Calculated properties

[r²SCAN+rVV10] La1 Na2 Pa1 Se4 in P2/m: magnetic moment = 0.00 μB/atom